{"compound": "α-cristobalite SiO2(101) surface with 4.9 single silanol groups per nm²", "system": "C atom (in a molecule with no bond to the surface; bonded to H, 2 C and Ru; one of 5 alike) of intact adsorbed (2,4-dimethylpentadienyl)(ethylcyclopentadienyl)ruthenium, coverage 0.61 per nm²", "method": "HSE06 ΔSCF on r²SCAN+rVV10 geometries", "remark": "its lab check passed, but had no case like this", "core-level C 1s binding energy (from the vacuum level of the adsorbate-free surface, calibrated to one measured line) [eV]": 290.30}